Relaxed structures from a DFT study of Rh on Mo's site at the ⟨100⟩ edge dislocation in Mo (Im-3m)

They can include metastable forms and reference structures, such as a clean host or a free molecule. Learned potentials proposed many of the starting structures, and made any amorphous part.

The defect in the dipole's cell (Mo587Rh), relaxed in PBEsol with the first 380 atoms held:
588
Lattice="33.1361 0 0 0.0801 30.9729 2.2131 0 0 8.8525" pbc="T T T"
Mo 2.434 0.115 2.214
Mo 15.677 0.063 2.215
Mo 5.752 0.269 2.214
Mo 12.323 0.321 2.215
Mo 9.05 0.395 2.215
Mo 17.471 2.063 2.214
Mo 3.99 2.324 2.214
Mo 14.122 2.3 2.215
Mo 7.349 2.524 2.214
Mo 10.694 2.629 2.215
Mo 15.973 4.303 2.215
Mo 5.458 4.538 2.214
Mo 12.685 4.525 2.216
Mo 8.857 4.796 2.215
Mo 11.289 6.626 2.218
Mo 14.548 6.554 2.215
Mo 6.757 6.777 2.215
Mo 13.34 8.846 2.216
Mo 7.712 9.121 2.216
Mo 10.466 9.086 2.216
Mo 14.979 11.032 2.215
Mo 12.019 11.245 2.215
Mo 6.087 11.284 2.215
Mo 9.059 11.44 2.216
Mo 16.539 13.212 2.215
Mo 13.554 13.409 2.215
Mo 4.524 13.46 2.214
Mo 7.526 13.598 2.215
Mo 10.556 13.59 2.215
Mo 18.055 15.391 2.215
Mo 2.993 15.645 2.214
Mo 15.066 15.583 2.214
Mo 6.005 15.781 2.215
Mo 9.036 15.83 2.215
Mo 12.066 15.757 2.214
Mo 19.566 17.566 2.213
Mo 1.456 17.835 2.215
Mo 16.581 17.763 2.214
Mo 13.58 17.935 2.214
Mo 4.477 17.969 2.215
Mo 10.555 18.044 2.214
Mo 7.514 18.054 2.215
Mo 24.062 19.534 2.213
Mo 21.101 19.73 2.213
Mo 27.034 19.691 2.214
Mo 18.141 19.942 2.214
Mo 30.007 19.87 2.215
Mo 33.016 20.023 2.215
Mo 15.141 20.119 2.214
Mo 2.918 20.157 2.215
Mo 12.102 20.246 2.214
Mo 5.977 20.26 2.215
Mo 9.043 20.297 2.214
Mo 22.655 21.888 2.212
Mo 25.409 21.853 2.213
Mo 28.334 22.049 2.214
Mo 19.781 22.128 2.212
Mo 31.36 22.201 2.214
Mo 1.3 22.333 2.214
Mo 16.776 22.287 2.213
Mo 4.4 22.446 2.214
Mo 13.705 22.431 2.213
Mo 7.506 22.517 2.214
Mo 10.61 22.515 2.213
Mo 26.363 24.197 2.214
Mo 21.832 24.349 2.211
Mo 18.573 24.421 2.213
Mo 29.548 24.352 2.214
Mo 32.73 24.48 2.214
Mo 2.761 24.602 2.214
Mo 15.397 24.58 2.213
Mo 5.925 24.702 2.214
Mo 9.081 24.747 2.214
Mo 12.236 24.702 2.214
Mo 24.264 26.178 2.214
Mo 20.435 26.449 2.213
Mo 27.663 26.436 2.214
Mo 30.955 26.588 2.214
Mo 1.064 26.721 2.214
Mo 17.148 26.671 2.214
Mo 4.29 26.847 2.214
Mo 13.915 26.841 2.214
Mo 7.504 26.938 2.214
Mo 10.705 26.945 2.214
Mo 22.427 28.345 2.214
Mo 25.771 28.451 2.214
Mo 29.13 28.65 2.214
Mo 18.998 28.674 2.214
Mo 32.45 28.802 2.214
Mo 2.599 28.945 2.214
Mo 15.65 28.911 2.214
Mo 5.874 29.08 2.214
Mo 12.366 29.101 2.214
Mo 9.124 29.161 2.214
Mo 20.797 30.653 2.214
Mo 17.444 30.911 2.214
Mo 4.091 0.192 4.427
Mo 13.983 0.196 4.428
Mo 7.407 0.346 4.428
Mo 10.68 0.395 4.428
Mo 15.801 2.174 4.428
Mo 5.661 2.414 4.427
Mo 12.339 2.514 4.428
Mo 9 2.595 4.428
Mo 14.342 4.405 4.428
Mo 7.144 4.661 4.428
Mo 10.455 4.899 4.429
Mo 16.128 6.475 4.428
Mo 12.932 6.615 4.43
Mo 5.148 6.69 4.428
Mo 8.415 6.878 4.427
Mo 14.824 8.769 4.429
Mo 11.86 8.926 4.429
Mo 6.259 9.002 4.428
Mo 9.098 9.301 4.43
Mo 16.474 10.94 4.428
Mo 13.495 11.123 4.428
Mo 4.602 11.191 4.428
Mo 7.555 11.398 4.428
Mo 10.557 11.389 4.429
Mo 15.046 13.31 4.428
Mo 6.022 13.54 4.428
Mo 12.062 13.508 4.428
Mo 9.043 13.622 4.428
Mo 16.56 15.487 4.427
Mo 4.498 15.715 4.428
Mo 13.567 15.676 4.427
Mo 7.518 15.821 4.428
Mo 10.553 15.811 4.428
Mo 21.059 17.467 4.427
Mo 18.075 17.664 4.427
Mo 33.089 17.759 4.428
Mo 2.965 17.906 4.428
Mo 15.084 17.856 4.427
Mo 5.994 18.022 4.428
Mo 12.071 18.002 4.427
Mo 9.035 18.062 4.428
Mo 22.563 19.585 4.426
Mo 25.565 19.577 4.427
Mo 28.519 19.783 4.427
Mo 19.626 19.851 4.427
Mo 31.508 19.949 4.428
Mo 16.647 20.034 4.427
Mo 1.396 20.094 4.428
Mo 4.446 20.214 4.428
Mo 13.624 20.189 4.427
Mo 7.51 20.289 4.427
Mo 10.575 20.283 4.427
Mo 24.022 21.673 4.425
Mo 21.261 22.048 4.425
Mo 26.861 21.973 4.427
Mo 29.839 22.131 4.427
Mo 18.297 22.206 4.426
Mo 32.895 22.269 4.428
Mo 2.85 22.392 4.428
Mo 15.249 22.365 4.427
Mo 5.954 22.488 4.427
Mo 9.06 22.527 4.427
Mo 12.161 22.481 4.427
Mo 24.705 24.096 4.428
Mo 27.972 24.284 4.427
Mo 20.189 24.36 4.425
Mo 31.15 24.417 4.427
Mo 1.182 24.542 4.427
Mo 16.993 24.499 4.427
Mo 13.82 24.648 4.426
Mo 4.346 24.657 4.427
Mo 7.506 24.734 4.427
Mo 10.661 24.736 4.427
Mo 22.665 26.076 4.426
Mo 25.977 26.314 4.427
Mo 29.329 26.518 4.427
Mo 18.779 26.569 4.427
Mo 32.583 26.655 4.427
Mo 2.68 26.786 4.427
Mo 15.537 26.76 4.427
Mo 5.898 26.898 4.427
Mo 12.31 26.905 4.427
Mo 9.107 26.956 4.427
Mo 24.12 28.38 4.427
Mo 20.781 28.46 4.426
Mo 27.459 28.56 4.428
Mo 30.798 28.727 4.428
Mo 17.319 28.801 4.427
Mo 0.96 28.874 4.427
Mo 4.24 29.016 4.427
Mo 14.005 29.014 4.428
Mo 7.503 29.132 4.427
Mo 10.745 29.151 4.428
Mo 19.138 30.778 4.427
Mo 2.434 0.115 6.641
Mo 15.677 0.063 6.641
Mo 5.753 0.269 6.64
Mo 12.323 0.321 6.641
Mo 9.05 0.395 6.641
Mo 17.471 2.063 6.641
Mo 3.99 2.324 6.64
Mo 14.122 2.3 6.641
Mo 7.349 2.524 6.641
Mo 10.694 2.629 6.641
Mo 15.973 4.303 6.641
Mo 5.458 4.538 6.64
Mo 12.685 4.525 6.642
Mo 8.857 4.797 6.641
Mo 11.289 6.626 6.643
Mo 14.548 6.554 6.642
Mo 6.757 6.777 6.641
Mo 13.34 8.846 6.643
Mo 7.712 9.121 6.642
Mo 10.466 9.086 6.643
Mo 14.979 11.032 6.641
Mo 12.019 11.245 6.641
Mo 6.087 11.284 6.641
Mo 9.059 11.44 6.642
Mo 16.539 13.212 6.641
Mo 13.554 13.409 6.641
Mo 4.524 13.46 6.64
Mo 7.526 13.598 6.641
Mo 10.556 13.59 6.641
Mo 18.055 15.391 6.641
Mo 2.993 15.645 6.641
Mo 15.066 15.583 6.64
Mo 6.005 15.781 6.641
Mo 9.036 15.83 6.641
Mo 12.066 15.757 6.641
Mo 19.566 17.566 6.64
Mo 1.456 17.835 6.641
Mo 16.581 17.763 6.64
Mo 13.58 17.935 6.64
Mo 4.477 17.969 6.641
Mo 10.555 18.044 6.64
Mo 7.514 18.054 6.641
Mo 24.062 19.534 6.639
Mo 21.101 19.73 6.64
Mo 27.034 19.691 6.64
Mo 18.141 19.942 6.64
Mo 30.007 19.87 6.641
Mo 33.016 20.023 6.641
Mo 15.141 20.119 6.64
Mo 2.918 20.157 6.641
Mo 12.102 20.246 6.64
Mo 5.977 20.26 6.641
Mo 9.043 20.297 6.64
Mo 22.655 21.888 6.638
Mo 25.409 21.853 6.639
Mo 28.334 22.049 6.641
Mo 19.781 22.128 6.638
Mo 31.36 22.201 6.641
Mo 1.3 22.333 6.641
Mo 16.776 22.287 6.639
Mo 4.4 22.446 6.641
Mo 13.705 22.431 6.64
Mo 7.506 22.517 6.64
Mo 10.61 22.515 6.64
Mo 26.363 24.197 6.64
Mo 21.832 24.348 6.638
Mo 18.573 24.421 6.639
Mo 29.548 24.352 6.64
Mo 32.73 24.48 6.64
Mo 2.761 24.602 6.641
Mo 15.397 24.58 6.64
Mo 5.925 24.702 6.64
Mo 9.081 24.747 6.64
Mo 12.236 24.702 6.64
Mo 24.264 26.178 6.64
Mo 20.435 26.449 6.639
Mo 27.662 26.436 6.641
Mo 30.955 26.588 6.64
Mo 1.064 26.721 6.64
Mo 17.148 26.671 6.64
Mo 4.29 26.847 6.64
Mo 13.915 26.841 6.64
Mo 7.504 26.938 6.64
Mo 10.705 26.945 6.64
Mo 22.427 28.345 6.64
Mo 25.771 28.451 6.64
Mo 29.13 28.65 6.641
Mo 18.998 28.674 6.64
Mo 32.45 28.802 6.641
Mo 2.599 28.945 6.64
Mo 15.65 28.911 6.64
Mo 5.874 29.08 6.64
Mo 12.366 29.101 6.641
Mo 9.124 29.161 6.64
Mo 20.797 30.653 6.64
Mo 17.444 30.911 6.64
Mo 4.091 0.192 8.854
Mo 13.983 0.196 8.854
Mo 7.407 0.346 8.854
Mo 10.68 0.395 8.855
Mo 15.801 2.174 8.855
Mo 5.661 2.414 8.854
Mo 12.339 2.514 8.855
Mo 9 2.595 8.855
Mo 14.341 4.405 8.855
Mo 7.144 4.661 8.855
Mo 10.456 4.897 8.856
Mo 16.128 6.475 8.855
Mo 12.932 6.615 8.857
Mo 5.148 6.69 8.855
Mo 8.415 6.878 8.854
Mo 14.824 8.769 8.856
Mo 11.86 8.926 8.856
Mo 6.259 9.002 8.855
Mo 9.098 9.301 8.856
Mo 16.474 10.94 8.855
Mo 13.495 11.123 8.855
Mo 4.602 11.192 8.854
Mo 7.555 11.398 8.854
Mo 10.557 11.389 8.855
Mo 15.046 13.31 8.855
Mo 6.022 13.54 8.855
Mo 12.062 13.508 8.855
Mo 9.043 13.622 8.855
Mo 16.56 15.487 8.854
Mo 4.498 15.715 8.855
Mo 13.567 15.676 8.854
Mo 7.518 15.821 8.855
Mo 10.553 15.811 8.854
Mo 21.059 17.467 8.853
Mo 18.075 17.664 8.854
Mo 33.089 17.759 8.855
Mo 2.965 17.906 8.854
Mo 15.084 17.856 8.854
Mo 5.994 18.022 8.855
Mo 12.071 18.002 8.854
Mo 9.035 18.062 8.854
Mo 22.563 19.585 8.853
Mo 25.565 19.577 8.854
Mo 28.519 19.783 8.854
Mo 19.626 19.851 8.853
Mo 31.508 19.949 8.854
Mo 16.647 20.034 8.854
Mo 1.396 20.094 8.855
Mo 4.446 20.214 8.854
Mo 13.624 20.189 8.854
Mo 7.51 20.289 8.854
Mo 10.575 20.283 8.854
Mo 24.022 21.673 8.852
Mo 21.261 22.048 8.852
Mo 26.862 21.973 8.853
Mo 29.839 22.131 8.854
Mo 18.297 22.206 8.853
Mo 32.895 22.269 8.854
Mo 2.85 22.392 8.854
Mo 15.249 22.365 8.853
Mo 5.954 22.488 8.854
Mo 9.06 22.527 8.854
Mo 12.161 22.481 8.854
Mo 24.705 24.096 8.854
Mo 27.972 24.284 8.854
Mo 20.189 24.36 8.852
Mo 31.15 24.417 8.854
Mo 1.182 24.542 8.854
Mo 16.992 24.499 8.854
Mo 13.82 24.648 8.853
Mo 4.346 24.657 8.854
Mo 7.506 24.734 8.854
Mo 10.661 24.736 8.853
Mo 22.666 26.076 8.853
Mo 25.977 26.314 8.854
Mo 29.329 26.518 8.854
Mo 18.779 26.569 8.853
Mo 32.583 26.655 8.854
Mo 2.68 26.786 8.854
Mo 15.537 26.76 8.854
Mo 5.898 26.898 8.854
Mo 12.31 26.905 8.854
Mo 9.107 26.956 8.854
Mo 24.121 28.38 8.854
Mo 20.781 28.46 8.853
Mo 27.459 28.56 8.855
Mo 30.798 28.727 8.854
Mo 17.319 28.801 8.854
Mo 0.96 28.874 8.854
Mo 4.24 29.016 8.854
Mo 14.005 29.014 8.854
Mo 7.503 29.132 8.854
Mo 10.745 29.151 8.854
Mo 19.138 30.778 8.854
Mo 23.997 1.814 2.214
Mo 20.754 1.872 2.214
Mo 27.247 1.899 2.212
Mo 30.521 2.029 2.214
Mo 0.671 2.171 2.214
Mo 22.418 4.032 2.215
Mo 25.618 4.038 2.214
Mo 19.207 4.133 2.216
Mo 28.829 4.129 2.213
Mo 32.055 4.255 2.214
Mo 2.165 4.387 2.215
Mo 24.042 6.229 2.219
Mo 20.886 6.273 2.216
Mo 17.725 6.395 2.215
Mo 30.357 6.374 2.217
Mo 0.39 6.495 2.216
Mo 3.572 6.623 2.215
Mo 19.417 8.543 2.216
Mo 22.514 8.46 2.218
Mo 25.598 8.457 2.18
Mo 28.738 8.526 2.181
Mo 31.817 8.642 2.217
Mo 16.345 8.687 2.217
Mo 1.759 8.773 2.215
Mo 4.786 8.926 2.216
Mo 21.02 10.728 2.217
Mo 24.083 10.677 2.218
Mo 27.143 10.682 2.244
Mo 30.198 10.816 2.217
Mo 17.981 10.855 2.215
Mo 0.102 10.951 2.216
Mo 3.112 11.104 2.214
Mo 22.568 12.928 2.215
Mo 25.609 12.919 2.214
Mo 19.541 13.039 2.215
Mo 28.641 13.003 2.215
Mo 31.662 13.137 2.214
Mo 1.531 13.295 2.214
Mo 24.084 15.144 2.214
Mo 21.054 15.218 2.214
Mo 27.115 15.191 2.212
Mo 30.127 15.33 2.215
Mo 33.128 15.487 2.215
Mo 22.565 17.384 2.213
Mo 25.594 17.375 2.214
Mo 28.596 17.514 2.215
Mo 31.589 17.68 2.215
Mo 24.072 30.581 2.214
Mo 27.368 30.707 2.215
Mo 30.685 30.859 2.214
Mo 27.197 6.307 2.251
Mo 0.777 0.038 4.427
Mo 22.376 1.824 4.428
Mo 25.62 1.845 4.428
Mo 19.115 1.961 4.427
Mo 28.879 1.961 4.428
Mo 32.16 2.101 4.428
Mo 2.323 2.247 4.427
Mo 24.006 4.007 4.428
Mo 20.811 4.068 4.428
Mo 27.222 4.08 4.428
Mo 17.584 4.215 4.428
Mo 30.449 4.179 4.428
Mo 0.538 4.319 4.428
Mo 3.79 4.457 4.427
Mo 22.463 6.24 4.429
Mo 25.595 6.21 4.429
Mo 19.302 6.327 4.429
Mo 28.8 6.284 4.428
Mo 31.936 6.433 4.428
Mo 1.969 6.559 4.427
Mo 20.981 8.493 4.429
Mo 24.118 8.451 4.429
Rh 27.167 8.474 4.427
Mo 17.877 8.609 4.428
Mo 30.214 8.581 4.428
Mo 0.205 8.705 4.428
Mo 3.275 8.845 4.428
Mo 22.55 10.691 4.429
Mo 25.597 10.716 4.428
Mo 19.498 10.784 4.428
Mo 28.686 10.787 4.428
Mo 31.719 10.881 4.427
Mo 1.611 11.024 4.428
Mo 24.081 12.923 4.428
Mo 21.049 12.972 4.428
Mo 27.128 12.953 4.427
Mo 18.036 13.117 4.428
Mo 30.161 13.081 4.428
Mo 0.033 13.216 4.427
Mo 3.028 13.376 4.427
Mo 22.568 15.163 4.428
Mo 25.604 15.151 4.427
Mo 19.553 15.298 4.428
Mo 28.621 15.257 4.427
Mo 31.628 15.408 4.428
Mo 1.493 15.566 4.427
Mo 24.077 17.352 4.427
Mo 27.098 17.433 4.427
Mo 30.093 17.596 4.428
Mo 22.441 30.579 4.427
Mo 25.714 30.629 4.428
Mo 29.028 30.783 4.428
Mo 32.342 30.936 4.427
Mo 23.997 1.814 6.642
Mo 20.754 1.872 6.641
Mo 27.247 1.899 6.644
Mo 30.521 2.029 6.642
Mo 0.671 2.171 6.641
Mo 22.418 4.032 6.642
Mo 25.618 4.038 6.643
Mo 19.207 4.133 6.641
Mo 28.829 4.129 6.643
Mo 32.055 4.255 6.641
Mo 2.165 4.387 6.64
Mo 24.041 6.229 6.639
Mo 20.885 6.273 6.64
Mo 27.197 6.306 6.606
Mo 17.725 6.395 6.642
Mo 30.357 6.374 6.638
Mo 0.39 6.494 6.64
Mo 3.572 6.623 6.641
Mo 19.417 8.543 6.641
Mo 22.515 8.46 6.641
Mo 31.817 8.642 6.639
Mo 16.345 8.687 6.641
Mo 1.759 8.773 6.64
Mo 4.787 8.926 6.639
Mo 21.02 10.728 6.64
Mo 24.083 10.677 6.639
Mo 27.143 10.682 6.611
Mo 30.197 10.816 6.639
Mo 17.981 10.855 6.642
Mo 0.102 10.951 6.639
Mo 3.112 11.104 6.641
Mo 22.568 12.928 6.642
Mo 25.609 12.919 6.641
Mo 19.541 13.039 6.641
Mo 28.641 13.003 6.641
Mo 31.662 13.137 6.641
Mo 1.53 13.295 6.641
Mo 24.084 15.144 6.64
Mo 21.054 15.218 6.641
Mo 27.115 15.191 6.642
Mo 30.127 15.33 6.641
Mo 33.128 15.487 6.641
Mo 22.565 17.384 6.64
Mo 25.594 17.375 6.64
Mo 28.596 17.514 6.641
Mo 31.589 17.68 6.641
Mo 24.07 30.579 6.641
Mo 27.368 30.706 6.641
Mo 30.687 30.858 6.641
Mo 25.599 8.457 6.676
Mo 28.738 8.526 6.676
Mo 0.777 0.038 8.854
Mo 22.375 1.824 8.854
Mo 25.618 1.844 8.854
Mo 19.115 1.961 8.854
Mo 28.88 1.96 8.854
Mo 32.161 2.101 8.854
Mo 2.323 2.247 8.853
Mo 24.015 4.019 8.855
Mo 20.811 4.069 8.854
Mo 27.223 4.101 8.854
Mo 17.583 4.215 8.854
Mo 30.439 4.19 8.854
Mo 0.538 4.319 8.854
Mo 3.792 4.457 8.854
Mo 22.463 6.24 8.855
Mo 25.618 6.241 8.855
Mo 19.303 6.326 8.855
Mo 28.772 6.315 8.855
Mo 31.934 6.434 8.855
Mo 1.969 6.558 8.853
Mo 24.048 8.447 8.856
Mo 20.958 8.493 8.855
Mo 27.167 8.485 8.855
Mo 17.873 8.609 8.855
Mo 30.284 8.583 8.854
Mo 0.227 8.706 8.854
Mo 3.281 8.844 8.854
Mo 22.55 10.69 8.855
Mo 25.614 10.686 8.854
Mo 19.498 10.785 8.855
Mo 28.672 10.759 8.854
Mo 31.72 10.879 8.854
Mo 1.611 11.026 8.854
Mo 24.087 12.911 8.854
Mo 27.127 12.932 8.853
Mo 21.05 12.972 8.854
Mo 18.036 13.118 8.854
Mo 30.155 13.068 8.854
Mo 33.166 13.215 8.854
Mo 3.027 13.378 8.853
Mo 22.568 15.163 8.854
Mo 25.604 15.151 8.853
Mo 19.553 15.298 8.854
Mo 28.622 15.258 8.854
Mo 31.628 15.407 8.854
Mo 1.492 15.567 8.854
Mo 24.078 17.351 8.853
Mo 27.098 17.433 8.853
Mo 30.092 17.595 8.855
Mo 22.441 30.579 8.854
Mo 25.714 30.629 8.853
Mo 29.028 30.783 8.854
Mo 32.342 30.936 8.855

The defect in the perfect supercell (Mo251Rh), relaxed in PBEsol with the first 46 atoms held:
252
Lattice="21.9088 0 0 10.9544 19.9182 0 0 0 8.8525" pbc="T T T"
Mo 10.954 2.213 0
Mo 10.954 6.639 0
Mo 9.39 8.853 0
Mo 12.519 8.853 0
Mo 17.214 11.066 0
Mo 20.344 11.066 0
Mo 23.474 11.066 0
Mo 26.604 11.066 0
Mo 21.909 13.279 0
Mo 21.909 17.705 0
Mo 10.954 0 2.213
Mo 10.954 4.426 2.213
Mo 9.39 6.639 2.213
Mo 12.519 6.639 2.213
Mo 7.825 8.853 2.213
Mo 10.954 8.853 2.213
Mo 14.084 8.853 2.213
Mo 18.779 11.066 2.213
Mo 21.909 11.066 2.213
Mo 25.039 11.066 2.213
Mo 20.344 13.279 2.213
Mo 23.474 13.279 2.213
Mo 21.909 15.492 2.213
Mo 10.954 2.213 4.426
Mo 10.954 6.639 4.426
Mo 9.39 8.853 4.426
Mo 12.519 8.853 4.426
Mo 17.214 11.066 4.426
Mo 20.344 11.066 4.426
Mo 23.474 11.066 4.426
Mo 26.604 11.066 4.426
Mo 21.909 13.279 4.426
Mo 21.909 17.705 4.426
Mo 10.954 0 6.639
Mo 10.954 4.426 6.639
Mo 9.39 6.639 6.639
Mo 12.519 6.639 6.639
Mo 7.825 8.853 6.639
Mo 10.954 8.853 6.639
Mo 14.084 8.853 6.639
Mo 18.779 11.066 6.639
Mo 21.909 11.066 6.639
Mo 25.039 11.066 6.639
Mo 20.344 13.279 6.639
Mo 23.474 13.279 6.639
Mo 21.909 15.492 6.639
Mo 3.08 0.001 -0.001
Mo 6.242 0 0
Mo 9.386 0 0
Mo 12.522 0 -0.001
Mo 15.666 0 -0.001
Mo 18.829 -0.001 0
Mo 1.587 2.244 0.001
Mo 4.694 2.213 0
Mo 7.824 2.212 0
Mo 14.085 2.211 0
Mo 17.216 2.211 0
Mo 20.323 2.241 0
Mo 3.136 4.436 0
Mo 6.26 4.427 0.001
Mo 9.389 4.425 0
Mo 12.519 4.425 0
Mo 15.649 4.427 -0.001
Mo 18.773 4.437 0
Mo 21.909 4.422 -0.001
Mo 4.694 6.639 0.001
Mo 7.825 6.639 0
Mo 14.084 6.639 -0.001
Mo 17.214 6.638 0
Mo 20.345 6.636 0
Mo 23.471 6.636 0
Mo 6.26 8.851 0
Mo 15.65 8.853 0
Mo 18.779 8.853 0
Mo 21.909 8.852 0
Mo 25.039 8.853 0
Mo 7.824 11.066 0
Mo 10.954 11.067 0
Mo 14.084 11.065 0
Mo 9.392 13.283 0
Mo 12.518 13.283 0
Mo 15.649 13.28 0
Mo 18.779 13.28 0
Mo 25.038 13.279 0
Mo 10.954 15.497 0
Mo 14.091 15.482 0
Mo 17.214 15.492 0
Mo 20.344 15.493 0
Mo 23.474 15.493 0
Mo 29.727 15.482 0
Mo 12.54 17.678 0
Mo 15.647 17.707 0
Mo 18.779 17.707 0
Mo 25.039 17.706 0
Mo 28.169 17.706 0
Mo 31.277 17.674 -0.001
Mo 1.584 0.001 2.245
Mo 4.693 0 2.211
Mo 7.824 0 2.213
Mo 14.085 0 2.213
Mo 17.216 0 2.212
Mo 20.323 0 2.247
Mo 3.128 2.213 2.211
Mo 6.259 2.213 2.212
Mo 9.389 2.213 2.213
Mo 12.52 2.213 2.213
Mo 15.649 2.213 2.212
Mo 18.782 2.212 2.211
Mo 21.909 2.176 2.178
Mo 4.693 4.424 2.214
Mo 7.824 4.426 2.213
Mo 14.085 4.426 2.212
Mo 17.216 4.424 2.213
Mo 20.346 4.424 2.214
Mo 23.472 4.424 2.215
Mo 6.26 6.64 2.213
Mo 15.648 6.64 2.213
Mo 18.779 6.64 2.213
Mo 21.908 6.636 2.215
Mo 25.038 6.639 2.213
Mo 17.215 8.852 2.213
Mo 20.345 8.851 2.212
Mo 23.474 8.852 2.212
Mo 26.603 8.853 2.214
Mo 6.26 11.065 2.213
Mo 9.39 11.067 2.213
Mo 12.519 11.068 2.213
Mo 15.649 11.066 2.214
Mo 7.825 13.28 2.213
Mo 10.955 13.283 2.215
Mo 14.085 13.279 2.213
Mo 17.215 13.278 2.213
Mo 26.604 13.278 2.213
Mo 9.391 15.494 2.215
Mo 12.517 15.496 2.215
Mo 15.646 15.495 2.213
Mo 18.778 15.493 2.213
Mo 25.039 15.492 2.212
Mo 28.17 15.494 2.213
Mo 10.953 17.742 2.178
Mo 14.082 17.707 2.21
Mo 17.214 17.706 2.212
Mo 20.343 17.705 2.213
Mo 23.474 17.705 2.213
Mo 26.604 17.705 2.211
Mo 29.736 17.706 2.21
Mo 0 0 4.426
Mo 3.144 0 4.425
Mo 6.261 0 4.426
Mo 9.389 -0.001 4.426
Mo 12.519 0.001 4.426
Mo 15.647 0.001 4.426
Mo 18.765 0 4.427
Mo 1.563 2.213 4.426
Mo 4.691 2.212 4.426
Mo 7.823 2.213 4.427
Mo 14.086 2.213 4.426
Mo 17.219 2.212 4.427
Mo 20.347 2.213 4.425
Mo 3.128 4.426 4.426
Mo 6.259 4.427 4.426
Mo 9.39 4.427 4.426
Mo 12.519 4.426 4.426
Mo 15.649 4.427 4.426
Mo 18.78 4.426 4.426
Mo 21.909 4.404 4.426
Mo 4.694 6.639 4.426
Mo 7.825 6.64 4.426
Mo 14.084 6.64 4.426
Mo 17.215 6.638 4.426
Mo 20.345 6.637 4.426
Mo 23.473 6.638 4.426
Mo 6.259 8.851 4.426
Mo 15.65 8.852 4.426
Mo 18.78 8.852 4.426
Mo 21.908 8.852 4.426
Mo 25.038 8.851 4.426
Mo 7.825 11.067 4.426
Mo 10.955 11.067 4.426
Mo 14.084 11.067 4.426
Mo 9.391 13.28 4.426
Mo 12.518 13.281 4.426
Mo 15.648 13.28 4.426
Mo 18.779 13.279 4.426
Mo 25.039 13.279 4.426
Mo 28.169 13.279 4.426
Mo 10.954 15.515 4.426
Mo 14.083 15.493 4.426
Mo 17.214 15.492 4.426
Mo 20.344 15.492 4.426
Mo 23.473 15.491 4.426
Mo 26.604 15.491 4.426
Mo 29.735 15.493 4.426
Mo 12.516 17.706 4.426
Mo 15.644 17.706 4.426
Mo 18.777 17.706 4.426
Mo 25.04 17.705 4.425
Mo 28.172 17.706 4.426
Mo 31.3 17.706 4.426
Mo 1.586 0 6.605
Mo 4.693 0.001 6.64
Mo 7.824 0 6.639
Mo 14.085 0 6.64
Mo 17.216 0 6.642
Mo 20.324 0 6.606
Mo 3.127 2.212 6.642
Mo 6.259 2.213 6.641
Mo 9.389 2.213 6.639
Mo 12.52 2.213 6.639
Mo 15.649 2.213 6.64
Mo 18.782 2.212 6.642
Mo 4.693 4.424 6.639
Mo 7.824 4.426 6.64
Mo 14.085 4.426 6.639
Mo 17.217 4.424 6.639
Mo 20.346 4.423 6.638
Mo 23.472 4.425 6.637
Mo 6.26 6.64 6.639
Mo 15.648 6.64 6.639
Mo 18.778 6.64 6.639
Mo 21.908 6.636 6.637
Mo 25.038 6.639 6.639
Mo 17.215 8.852 6.638
Mo 20.345 8.851 6.639
Mo 23.473 8.851 6.639
Mo 26.603 8.853 6.639
Mo 6.26 11.065 6.638
Mo 9.39 11.067 6.64
Mo 12.519 11.068 6.64
Mo 15.648 11.067 6.639
Mo 7.825 13.279 6.639
Mo 10.955 13.283 6.637
Mo 14.084 13.279 6.639
Mo 17.215 13.278 6.639
Mo 26.603 13.278 6.639
Mo 9.391 15.494 6.637
Mo 12.517 15.495 6.638
Mo 15.647 15.495 6.639
Mo 18.778 15.492 6.64
Mo 25.039 15.492 6.639
Mo 28.17 15.494 6.638
Mo 14.081 17.706 6.641
Mo 17.213 17.705 6.64
Mo 20.343 17.705 6.639
Mo 23.474 17.705 6.639
Mo 26.604 17.706 6.64
Mo 29.735 17.706 6.641
Mo 21.91 2.176 6.674
Mo 10.953 17.742 6.674
Rh -0.002 0 8.851
Mo 28.169 13.279 8.852
Mo 26.603 15.491 8.851
